Computed values

Na2UMoO6 [P21/c] by r2SCAN+U => VB effective density of states at 300 K 7.2e+19 cm^-3, separation of the two highest valence bands in the VBM spin channel 0.00 eV, energy distance to the opposite-spin VBM 2.03 eV
K2Mn2CrO6 [C2] by r2SCAN+U => VB effective density of states at 300 K 4e+20 cm^-3, separation of the two highest valence bands in the VBM spin channel 1.57 eV, energy distance to the opposite-spin VBM 0.47 eV
VWF6 [R-3] by r2SCAN+U => VB effective density of states at 300 K 2.2e+21 cm^-3, separation of the two highest valence bands in the VBM spin channel 0.00 eV
Na2BaCoV2O8 [P-3] by r2SCAN+U => VB effective density of states at 300 K 9.8e+19 cm^-3, separation of the two highest valence bands in the VBM spin channel 0.10 eV, energy distance to the opposite-spin VBM 0.54 eV
Na2(NH3)2B12H12 [P-3m1] by r2SCAN+rVV10 => VB effective density of states at 300 K 1.8e+21 cm^-3, energy offset between the first and second valence bands 0.00 eV
Li2Mn3O7 [P-1] by r2SCAN+U => VB effective density of states at 300 K 3.9e+20 cm^-3, separation of the two highest valence bands in the VBM spin channel 0.13 eV, energy distance to the opposite-spin VBM 0.48 eV
Ag3NpCl7 [Cm] by r2SCAN+rVV10 => VB effective density of states at 300 K 4.9e+20 cm^-3, separation of the two highest valence bands in the VBM spin channel 0.15 eV, energy distance to the opposite-spin VBM 0.04 eV
BaCe2O4 [Pnma] by r2SCAN+U => VB effective density of states at 300 K 1.7e+21 cm^-3, separation of the two highest valence bands in the VBM spin channel 0.00 eV
Fr4TcO5 [I4] by r²SCAN => VB effective density of states at 300 K 2.7e+20 cm^-3, separation of the two highest valence bands in the VBM spin channel 1.74 eV, energy distance to the opposite-spin VBM 1.50 eV
Ba3NbO6 [P1] by r²SCAN => VB effective density of states at 300 K 3.2e+20 cm^-3, separation of the two highest valence bands in the VBM spin channel 0.05 eV, energy distance to the opposite-spin VBM 0.08 eV
Ba3V(BO3)3 [R-3] by r2SCAN+U => VB effective density of states at 300 K 1.7e+21 cm^-3, separation of the two highest valence bands in the VBM spin channel 0.00 eV, energy distance to the opposite-spin VBM 1.43 eV
Li2CeCoH8 [P-3m1] by r²SCAN => VB effective density of states at 300 K 2.6e+21 cm^-3, separation of the two highest valence bands in the VBM spin channel 1.56 eV, energy distance to the opposite-spin VBM 1.47 eV
LiCrV(P2O7)2 [P1] by r2SCAN+U => VB effective density of states at 300 K 5.3e+20 cm^-3, separation of the two highest valence bands in the VBM spin channel 0.16 eV, energy distance to the opposite-spin VBM 0.87 eV
Li2UPuBr8 [P2/m] by r2SCAN+U => VB effective density of states at 300 K 1.1e+21 cm^-3, separation of the two highest valence bands in the VBM spin channel 0.00 eV, energy distance to the opposite-spin VBM 2.04 eV
Cs3ScNp2Se6 [C2/m] by r2SCAN+rVV10 => VB effective density of states at 300 K 2.2e+19 cm^-3, separation of the two highest valence bands in the VBM spin channel 0.01 eV, energy distance to the opposite-spin VBM 1.61 eV
LiPaCl6 [C2/m] by r2SCAN+rVV10 => VB effective density of states at 300 K 2.7e+20 cm^-3, energy offset between the first and second valence bands 0.07 eV